single Sn atom on freestanding 1H-WS₂ monolayer with two adjacent S vacancies in the top S layer, where it lands from below | r2SCAN+rVV10 | Bader charge of Sn 0.71 e | Hirshfeld moment of Sn 0.63 μB | net spin moment 0 μB | shortest Sn-S distance 2.63 Å
Ru (elemental ruthenium) (P6₃/mmc), Sn substituting for Ru at the I1 intrinsic stacking fault on (0001) | r2SCAN meta-GGA | Bader charge of Sn (on the site nearest the fault plane) 0.58 e | distance from Sn to its nearest atom (on the site nearest the fault plane) 2.736 Å | Bader charge of Sn (far from the fault) 0.63 e | distance from Sn to its nearest atom (far from the fault) 2.713 Å | relaxation volume (far from the fault) 6.0 Å³
TiAlN₂ (I4₁/amd), substitutional Sn impurity at the N site (Sn(N)), an ordered alloy | r2SCAN meta-GGA | Bader charge of Sn -1.58 e | magnetic moment of Sn 0.0 μB | relaxation volume 25.1 Å³ | shortest Sn-Al distance 2.30 Å | shortest Sn-Ti distance 2.35 Å | shortest Sn-N distance 2.91 Å
Sn adatom on freestanding h-BN (monolayer) with a Stone-Wales bond-rotation defect, where it lands from above | r2SCAN+rVV10 (remark: the atom heals the defect) | Bader charge of Sn 1.21 e | Hirshfeld moment of Sn 0.00 μB | net spin moment 0 μB | shortest Sn-N distance 2.06 Å